Calculated properties

F interstitial at the Lomer dislocation in Si in Fd-3m, cubic (Burgers vector 1/2⟨110⟩, line along ⟨110⟩, glide plane (001), core structure: 5/7 ring, one defect per 15.4 Å of line) was studied in dielectric-dependent r²SCAN hybrid on r²SCAN geometries (remark: the same calculation in r2SCAN missed its lab check; the crystal between the cell's cores is strongly sheared), where its binding energy to the dislocation (positive if they attract, charge +1) equals 1.18 eV.